DFT results

We ran HISS + transition-state theory with r2SCAN prefactors on O-site vacancy in 1:3 In:Zn amorphous oxide (cation atomic ratio) (153-atom model no. 7) (remark: a learned potential made the glass; not checked against measurements; corrected for the glass's own relaxation) and found that its Arrhenius Ea of defect diffusivity D, charge +2, 100–400 °C is 1.46 eV and its log₁₀(D₀ / cm² s⁻¹) for charge state +2, 100–400 °C is -1.1.
When an O vacancy in amorphous In-Ga-Zn oxide (In:Ga:Zn = 3:2:1) (174-atom sample no. 3) is calculated with DD-PBE0 + transition-state theory with r2SCAN prefactors (remark: a learned potential made the glass; not checked against measurements; corrected for the glass's own relaxation), the Arrhenius Ea of defect diffusivity D, charge +2, 100–400 °C is 1.13 eV and the log₁₀(D₀ / cm² s⁻¹) for charge state +2, 100–400 °C is -2.3.
When an O vacancy in amorphous In-Ga-Zn oxide (In:Ga:Zn = 3:1:2) (168-atom sample no. 4) is calculated with HSE06 + transition-state theory with r2SCAN prefactors (remark: a learned potential made the glass; not checked against measurements; corrected for the glass's own relaxation), the Arrhenius Ea of defect diffusivity D, charge +2, 100–400 °C is 1.76 eV and the log₁₀(D₀ / cm² s⁻¹) for charge state +2, 100–400 °C is -0.5.
We ran HSE06 + transition-state theory with r2SCAN prefactors on V_O defect in amorphous InGaZnO4 with a low density of 4.75 g/cm³ (168-atom model no. 8) (remark: a learned potential made the glass; not checked against measurements; corrected for the glass's own relaxation; a lower path may be missing) and found that its Arrhenius Ea of defect diffusivity D, charge +2, 100–400 °C is 1.56 eV and its log₁₀(D₀ / cm² s⁻¹) for charge state +2, 100–400 °C is -2.0.
When missing oxygen atom in amorphous In-Ga-Zn oxide with In, Ga and Zn in the atomic ratio 1:2:1 (171-atom model no. 3) is calculated with HSE06 (relaxed in HSE06) + transition-state theory with r2SCAN prefactors (remark: a learned potential made the glass; not checked against measurements; the highest saddle's energy is only estimated; corrected for the glass's own relaxation), the Arrhenius Ea of defect diffusivity D, charge +2, 100–400 °C is 1.55 eV and the log₁₀(D₀ / cm² s⁻¹) for charge state +2, 100–400 °C is -2.0.
When amorphous indium gallium oxide (In:Ga = 2:1 in atomic ratio) with interstitial hydrogen (180-atom model no. 2) is calculated with HISS + transition-state theory with r2SCAN prefactors (remark: a learned potential made the glass; the activation energy is too high, to judge by measurements), the Arrhenius Ea of defect diffusivity D, charge +1, 100–400 °C is 1.22 eV and the log₁₀(D₀ / cm² s⁻¹) for charge state +1, 100–400 °C is -1.2.
We ran DD-PBE0 + transition-state theory with r2SCAN prefactors on missing oxygen atom in amorphous In-Ga-Zn oxide with In, Ga and Zn in the atomic ratio 2:1:1 (171-atom model no. 6) (remark: a learned potential made the glass; not checked against measurements) and found that its Arrhenius Ea of defect diffusivity D, charge +2, 100–400 °C is 1.10 eV and its log₁₀(D₀ / cm² s⁻¹) for charge state +2, 100–400 °C is -2.6.
We ran HISS + transition-state theory with r2SCAN prefactors on H interstitial in 1:3:2 (In:Ga:Zn) amorphous In-Ga-Zn oxide (168-atom model no. 4) (remark: a learned potential made the glass; the activation energy is too high, to judge by measurements; the highest saddle's energy is only estimated) and found that its Arrhenius Ea of defect diffusivity D, charge +1, 100–400 °C is 1.29 eV and its log₁₀(D₀ / cm² s⁻¹) for charge state +1, 100–400 °C is -1.5.
We ran HSE06 + transition-state theory with r2SCAN prefactors on an O vacancy in amorphous In-Ga oxide (In:Ga = 1:1) (180-atom sample no. 1) (remark: a learned potential made the glass; not checked against measurements) and found that its Arrhenius Ea of defect diffusivity D, charge +2, 100–400 °C is 1.46 eV and its log₁₀(D₀ / cm² s⁻¹) for charge state +2, 100–400 °C is -1.6.
When missing oxygen atom in amorphous In-Ga-Zn oxide with In, Ga and Zn in the atomic ratio 5:1:6 (162-atom model no. 5) is calculated with r2SCAN + transition-state theory (remark: a learned potential made the glass; not checked against measurements), the Arrhenius Ea of defect diffusivity D, charge +2, 100–400 °C is 1.01 eV and the log₁₀(D₀ / cm² s⁻¹) for charge state +2, 100–400 °C is -1.3.
When H interstitial in 3:1:1 (In:Ga:Zn) amorphous In-Ga-Zn oxide (168-atom model no. 1) is calculated with HSE06 (relaxed in HSE06) + transition-state theory with r2SCAN prefactors (remark: a learned potential made the glass; the activation energy is too high, to judge by measurements), the Arrhenius Ea of defect diffusivity D, charge +1, 100–400 °C is 1.24 eV and the log₁₀(D₀ / cm² s⁻¹) for charge state +1, 100–400 °C is -1.4.
When O-site vacancy in 5:1 Ga:Zn amorphous oxide (cation atomic ratio) (sample-averaged value) is calculated with HSE06 (relaxed in HSE06) + transition-state theory with r2SCAN prefactors (remark: a learned potential made the glass; not checked against measurements), the Arrhenius Ea of defect diffusivity D, charge +2, 100–400 °C is 1.63 eV.
We ran HSE06 + transition-state theory with r2SCAN prefactors on interstitial hydrogen in amorphous Ga2O3 (180-atom model no. 8) (remark: a learned potential made the glass; the activation energy is too high, to judge by measurements) and found that its Arrhenius Ea of defect diffusivity D, charge +1, 100–400 °C is 1.28 eV and its log₁₀(D₀ / cm² s⁻¹) for charge state +1, 100–400 °C is -1.8.
We ran r2SCAN + transition-state theory on O-site vacancy in 1:2 In:Ga amorphous oxide (cation atomic ratio) (180-atom model no. 2) (remark: a learned potential made the glass; not checked against measurements; corrected for the glass's own relaxation) and found that its Arrhenius Ea of defect diffusivity D, charge +2, 100–400 °C is 1.40 eV and its log₁₀(D₀ / cm² s⁻¹) for charge state +2, 100–400 °C is -1.2.
We ran DD-PBE0 + transition-state theory with r2SCAN prefactors on H interstitial in 5:1:3 (In:Ga:Zn) amorphous In-Ga-Zn oxide (168-atom model no. 5) (remark: a learned potential made the glass; the activation energy is too high, to judge by measurements) and found that its Arrhenius Ea of defect diffusivity D, charge +1, 100–400 °C is 1.69 eV and its log₁₀(D₀ / cm² s⁻¹) for charge state +1, 100–400 °C is 0.2.
When O-site vacancy in 1:5 Ga:Zn amorphous oxide (cation atomic ratio) (150-atom model no. 5) is calculated with HISS + transition-state theory with r2SCAN prefactors (remark: a learned potential made the glass; not checked against measurements), the Arrhenius Ea of defect diffusivity D, charge +2, 100–400 °C is 1.48 eV and the log₁₀(D₀ / cm² s⁻¹) for charge state +2, 100–400 °C is -1.5.
We ran HSE06 (relaxed in HSE06) + transition-state theory with r2SCAN prefactors on missing oxygen atom in amorphous In-Ga-Zn oxide with In, Ga and Zn in the atomic ratio 2:1:2 (161-atom model no. 1) (remark: a learned potential made the glass; not checked against measurements; corrected for the glass's own relaxation) and found that its Arrhenius Ea of defect diffusivity D, charge +2, 100–400 °C is 1.20 eV and its log₁₀(D₀ / cm² s⁻¹) for charge state +2, 100–400 °C is -2.3.
We ran r2SCAN + transition-state theory on H interstitial in 1:3:6 (In:Ga:Zn) amorphous In-Ga-Zn oxide (154-atom model no. 3) (remark: a learned potential made the glass; the activation energy is too high, to judge by measurements) and found that its Arrhenius Ea of defect diffusivity D, charge +1, 100–400 °C is 1.08 eV and its log₁₀(D₀ / cm² s⁻¹) for charge state +1, 100–400 °C is -2.2.
We ran HSE06 + transition-state theory with r2SCAN prefactors on interstitial H in amorphous Ga-Zn oxide (Ga:Zn = 1:1) (162-atom sample no. 7) (remark: a learned potential made the glass; the activation energy is too high, to judge by measurements) and found that its Arrhenius Ea of defect diffusivity D, charge +1, 100–400 °C is 1.30 eV and its log₁₀(D₀ / cm² s⁻¹) for charge state +1, 100–400 °C is -1.3.
We ran HSE06 + transition-state theory with r2SCAN prefactors on amorphous indium gallium oxide (In:Ga = 3:1 in atomic ratio) with interstitial hydrogen (180-atom model no. 6) (remark: a learned potential made the glass; the activation energy is too high, to judge by measurements) and found that its Arrhenius Ea of defect diffusivity D, charge +1, 100–400 °C is 0.92 eV and its log₁₀(D₀ / cm² s⁻¹) for charge state +1, 100–400 °C is -2.7.
We ran DD-PBE0 + transition-state theory with r2SCAN prefactors on O-site vacancy in 2:1 Ga:Zn amorphous oxide (cation atomic ratio) (168-atom model no. 7) (remark: a learned potential made the glass; not checked against measurements; corrected for the glass's own relaxation) and found that its Arrhenius Ea of defect diffusivity D, charge +2, 100–400 °C is 1.88 eV and its log₁₀(D₀ / cm² s⁻¹) for charge state +2, 100–400 °C is -1.5.
When O-site vacancy in 1:5 In:Zn amorphous oxide (cation atomic ratio) (150-atom model no. 1) is calculated with r2SCAN + transition-state theory (remark: a learned potential made the glass; not checked against measurements; corrected for the glass's own relaxation), the Arrhenius Ea of defect diffusivity D, charge +2, 100–400 °C is 1.05 eV and the log₁₀(D₀ / cm² s⁻¹) for charge state +2, 100–400 °C is -0.5.
When missing oxygen atom in amorphous In-Ga-Zn oxide with In, Ga and Zn in the atomic ratio 1:4:1 (174-atom model no. 2) is calculated with HSE06 (relaxed in HSE06) + transition-state theory with r2SCAN prefactors (remark: a learned potential made the glass; not checked against measurements), the Arrhenius Ea of defect diffusivity D, charge +2, 100–400 °C is 1.14 eV and the log₁₀(D₀ / cm² s⁻¹) for charge state +2, 100–400 °C is -1.9.
When amorphous indium zinc oxide (In:Zn = 1:2 in atomic ratio) with interstitial hydrogen (156-atom model no. 5) is calculated with DD-PBE0 + transition-state theory with r2SCAN prefactors (remark: a learned potential made the glass; the activation energy is too high, to judge by measurements), the Arrhenius Ea of defect diffusivity D, charge +1, 100–400 °C is 1.32 eV and the log₁₀(D₀ / cm² s⁻¹) for charge state +1, 100–400 °C is -0.5.